ZnBeS2 in Pna21 by DFT (r2SCAN) -> rms displacement along one axis at 298 K (Zn) 0.092 Å, rms displacement along one axis at 298 K (Be) 0.090 Å, rms displacement along one axis at 298 K (S) 0.078 Å
Ba2LaAg5S6 in C2/m, conduction electrons by r²SCAN+SOC -> highest power factor over relaxation time (300 K) 4.6 ×10¹⁰ W/(m K² s), highest power factor over relaxation time (600 K) 10 ×10¹⁰ W/(m K² s), highest power factor over relaxation time (900 K) 16 ×10¹⁰ W/(m K² s)
anglesite (PbSO4) by hybrid DFT (HSE06) -> electronic permittivity 3.39, refractive index 1.84, birefringence 0.019, reflectance below the gap 0.087, electronic polarisability 8.46 Å³ per formula unit; vs observed: refractive index 1.88 (anglesite, at 589 nm, birefringent), size of the birefringence 0.017 (anglesite, single crystal, at 589 nm)
Ba2GaAsO in P21/m by r²SCAN+rVV10 -> rms displacement at 298 K (As, a) 0.112 Å, rms displacement at 298 K (As, b) 0.098 Å, rms displacement at 298 K (As, c) 0.118 Å, rms displacement at 298 K (O, a) 0.120 Å, rms displacement at 298 K (O, b) 0.103 Å, rms displacement at 298 K (O, c) 0.140 Å